First-principles data

C15 LuIr2 by DFT-r2SCAN -> states at the Fermi level per eV per atom of its element (Lu 5d) 0.44, states at the Fermi level per eV per atom of its element (Lu 4f) 0.002, states at the Fermi level per eV per atom of its element (Ir 5d) 0.55